Computed values

Ag1 Cd1 Cu1 Ge1 Te4 [C2] | HSE06 hybrid DFT (remark: doubtful: it includes the strain energy of another functional's geometry) | ΔE_mix vs. I-42m Cu2CdGeTe4 and I-42m Ag2CdGeTe4 0.853 meV atom⁻¹
Pd3 Ta1, thin film exposing the (10-10) face, ~14 Å thick ({10-10} of the parent hexagonal lattice), outermost Pd replaced by Pt | HSEsol | computed band-gap energy 0.0 eV
Hf2 N4 Nb1 Ti1 [I-4m2], (100) slab, t_film = 4.4 Å | HSE06 hybrid DFT | average DOS within approximately ±0.2 eV of the Fermi level 0.339 states/eV per atom
Ag2 Au1 Rh1 [Cmmm] | HSE06 hybrid DFT | net magnetization 0.3 μB per atom
As1 Ga3 N1 P1 [P3m1], silicon-for-arsenic substitution (SiAs) (site 1 of 2), site fraction 1/8 | DFT (PBEsol) (remark: doubtful: the moment doesn't fit the electron count, so bands are partly filled on this k-mesh) | total magnetic moment per cell 0.614 μ_B | max. atomic spin moment ms 0.106 μ_B
Si1 Zr2 [P-62m] | PET-MAD-S 1.6 (machine-learned potential) | elastic constant C44 74.69 GPa | polycrystalline Poisson's ratio ν (Hill average) 0.279 | vL (polycrystal) 5.699 km/s | isotropic aggregate VS 3.158 km/s | Debye temperature from elastic constants 386.6 K
Cu3 Pt4 W1 [I4/mmm], (100) slab, t_film = 5.8 Å | DFT-LDA | vacuum work function 5.3 eV
Pt1 Y2 Zn5 [P21/m], gallium-for-zinc substitution (GaZn) (9-fold site), site fraction 1/20 | SevenNet-l3i5 (machine-learned potential) | energy of substitution -0.4 eV
S1 Te2 Zn3 [C222], silver-for-zinc substitution (AgZn) (next to 4 Te), site fraction 1/12 | r²SCAN+D3(BJ) (remark: doubtful: it includes the strain energy of another functional's geometry) | energy of substitution 1.2 eV
BaCa2Mg [P4/mmm], Cu substituting for Mg, 1 in 8 | DFT (PBEsol) | average DOS within approximately ±0.4 eV of the Fermi level 1.249 states/eV per atom
Au1 Ni1 Pt3 Sc1 [R3m] | DFT (PBEsol) | enthalpy of formation -0.6 eV/atom
Ag2 Au5 Mg1 [C2/m], cadmium-for-magnesium substitution (CdMg), site fraction 1/4 | r2SCAN meta-GGA | unit cell dimension a 5.772 Å | lattice constant b 5.778 Å | c 8.829 Å | doped-site bond distance d_avg, averaged over the 12 nearest neighbours 2.926 Å | relative change in volume per atom 0.607 %
Ga2 O1 Ti3 [P4132], mercury-for-gallium substitution (HgGa), site fraction 1/8 | vdW-DF2 | average DOS within approximately ±0.4 eV of the Fermi level 0.571 states/eV per atom
Rh1 Sn1 Zn1 [F-43m], neutral native zinc interstitial (Zn_i), 24-atom host supercell, chemical potentials taken from the elemental phases | HSE06 hybrid DFT (remark: doubtful: it includes the strain energy of another functional's geometry) | defect formation energy -0.2 eV
ε-InSe, gold-for-selenium substitution (AuSe) (site 1 of 2), site fraction 1/16 | optB88-vdW | computed HOMO-LUMO energy gap ΔEHL 0.000 eV
Ba4As [I4/m] | SOGGA11 | average DOS within approximately ±0.4 eV of the Fermi level 1.005 states/eV per atom
Si7GeSn6 [Imm2], Bi substituting for Sn (site 6 of 6), 1 in 12 | r2SCAN meta-GGA | unit cell dimension a 4.238 Å | lattice constant b 4.213 Å | c 41.59 Å | doped-site bond distance d_avg, averaged over the 4 nearest neighbours 2.707 Å | relative change in volume per atom 1.066 %
Ni1 V1 [P4/mmm], (110) slab, t_film = 10.6 Å | MS-B86bl | average DOS within approximately ±0.2 eV of the Fermi level 1.137 states/eV per atom
S3 Te1 Zr5 [Cm] | DFT (PBEsol) | atomic volume 21 Å3/atom
Fe1 Ta3 W2 [P4/mmm], neutral antisite iron on the tantalum sublattice (FeTa) (8-fold site), cell size N_atoms = 24 | r²SCAN+rVV10 | average DOS within approximately ±0.4 eV of the Fermi level 0.662 states/eV per atom | electron spin polarization in an energy window around EF 28.93 % | total magnetic moment per cell 4.737 μ_B | max. atomic spin moment ms 2.394 μ_B
Y6ScGaN8 [R-3m], S substituting for N (site 2 of 4), 1 in 24 | r2SCAN meta-GGA (remark: doubtful) | energy of substitution 0.2 eV
Al3 As4 In1 [P3m1], (11-20) slab, t_film = 4.1 Å | HLE16 | computed minimum direct energy gap 2.839 eV
LaY2RhPd2Sn3 [Amm2] | HSE06 hybrid DFT (remark: doubtful: it includes the strain energy of another functional's geometry) | enthalpy of formation -1.1 eV/atom
Au1 La2 Pt1 Zn4 [Amm2] | DFT (PBEsol) | average DOS within approximately ±0.4 eV of the Fermi level 0.576 states/eV per atom
α-quartz SiO2, sodium-for-silicon substitution (NaSi), site fraction 1/9 | r2SCAN meta-GGA | total magnetic moment per cell 1 μ_B | max. atomic spin moment ms 0.404 μ_B
Hf2ZrTiSe8 [P3m1], neutral Se vacancy (site 1 of 8), 36-atom cell | rVV10 | average DOS within approximately ±0.4 eV of the Fermi level 0.412 states/eV per atom
Rh1 Sn1 Zr6 [Pm-3], neutral rhodium vacancy (VRh), cell size N_atoms = 32 | SCAN+rVV10 | average DOS within approximately ±0.4 eV of the Fermi level 1.071 states/eV per atom
Ge7 Se3 Sn1 Te5 [Pm], neutral germanium vacancy (VGe) (site 4 of 7), 32-atom host supercell, chemical potentials taken from the elemental phases | vdW-DF-cx (remark: doubtful: it includes the strain energy of another functional's geometry) | defect formation energy 0.8 eV
Mn1 Ta1, thin film exposing the (110) face, ~13 Å thick | rMS-RPBEl | average DOS within approximately ±0.2 eV of the Fermi level 0.623 states/eV per atom
Ge3Si2C [I-4m2] | SCAN | average DOS within approximately ±0.4 eV of the Fermi level 0.052 states/eV per atom
Ag8In3 [C2/m] | DFT-LDA (remark: doubtful: it includes the strain energy of another functional's geometry) | enthalpy of formation 0.0 eV/atom
HfPtS4 [C2/m], sheet, 2 layers | MS-B86bl | ionization potential 6.1 eV